Computed values

When an In vacancy with added 2 H near the interface of amorphous HfO2 on amorphous In2O3 (0.8 Å into the amorphous In2O3 from interface 1) is calculated with HISS (remark: one site in one model; shallow levels aren't counted; includes a wider rearrangement of the stack), the stable charge with the Fermi level at the VBM of amorphous In2O3 is 4 e and the stable charge with the Fermi level at the CBM of amorphous In2O3 is -1 e.